Simulation summary

r²SCAN run on an extra Ir atom in amorphous ZrO2, charge +2, mean over cells' lowest sites (remark: a learned potential made the glass) finished: Bader effective charge of Ir, positive for electron loss = 0.92 e, total magnetisation = 1 μB
r²SCAN run on interstitially incorporated Ir in amorphous WO3, net charge +3, mean of the cells (remark: a learned potential made the glass) finished: Ir Bader charge, initial configuration of migration = 1.68 e, total magnetisation at the starting point of the migration path = 1 μB, NN distance of Ir (initial state, IS, of the migration path) = 1.92 Å, E_strain of the glass (initial state of migration) = 4.02 eV
r2SCAN on r2SCAN+rVV10 geometries run on bare Ir(111), surface Ir atom (bonded to 9 Ir, and to Mo of the adsorbate; 0.1 Å above the adsorbate-free surface's top heavy atom) beside the adsorbed product of the step MoCl5 → MoCl4* + Cl*, coverage 0.98 per nm² (remark: the product may have lower forms) finished: ground-state QTAIM charge of Ir = -0.24 e, QTAIM charge of Ir in the presence of the core hole, including the hole's charge = -0.39 e
r²SCAN run on ditantalum carbide (P-3m1), Ir diffusion via vacancies, on the Ta sublattice, in a pair with one Ta vacancy finished: Q_Bader(Ir), lowest-energy state = -1.07 e, m_Ir, lowest-energy state = 0 μB, ΔV_rel (ground state) = -8.3 Å3, shortest Ir–C interatomic distance in the most stable configuration = 2.14 Å